Computed values

trigonal SiC (No. 156), +1.5% shear strain between [11-20] and [0001] by mBJ -> 50th-percentile optical transition energy 8.421 eV